First-principles data

1. Al3GaP4 (space group Amm2): r2SCAN+D3(BJ) one-third of the trace of the high-frequency dielectric tensor 7.545, direction-averaged n(0) 2.747
2. FrAu2CuSe2 (space group C2/m): r2SCAN+D3(BJ) one-third of the trace of the high-frequency dielectric tensor 5.304, direction-averaged n(0) 2.303